Calculated properties

| compound | system | theory | remark | back-reaction barrier, Eb,rev [eV] | ΔE_rxn [eV] |
|---|---|---|---|---|---|
| unsaturated As bond with As, Ga and In back-bonds, one each, near the interface of Al2O3 on As-terminated In0.5Ga0.5As(001) | 1.3 Å into the In0.5Ga0.5As from interface 1, the upper As-terminated (001) face of In0.5Ga0.5As against Al2O3, total charge 0, reaction: As-H → bare As + H on a nearby anion | HISS | one path at one site in one model; the products have a lower arrangement; not checked against measurements | 0.44 | 1.75 |